Simulation summary

Y$_{2}$SiBr (space group P6$_{3}$/mmc) | r²SCAN | volume: 26.4 A^3/atom
AlVO$_{4}$ (space group Cmcm) | r2SCAN+rVV10 | magnetization M: 0.00 μ_B/atom
CuAuH$_{2}$S$_{2}$ (space group P2/c) | r2SCAN+D4 | ρ$_{calc}$: 5.48 g/cc | energy relative to competing phases: 59 meV per atom
La2SiCl2 (space group R-3m), temperature: 300 | r2SCAN+D4 | lattice thermal conductivity along the most conductive direction at room temperature (dispersion-corrected r2SCAN): 7.8 W/(m·K) | lattice contribution to the thermal conductivity along the least conducting axis at room temperature, calculated by solving the BTE with the r²SCAN functional: 0.70 W/(m·K) | maximum-to-minimum directional phonon thermal conductivity ratio at room temperature from vdW-corrected r²SCAN: 11.2 | directionally averaged lattice thermal conductivity κ$_{l}$ at room temperature for a monoisotopic composition (Peierls–Boltzmann equation, r2SCAN): 5.50 W/(m·K) | r2SCAN+vdW average phonon linewidth-to-frequency ratio at room temperature: 1.7 % | fraction of the phonon thermal conductivity carried by interband tunneling at room temperature (r2SCAN BTE): 1 %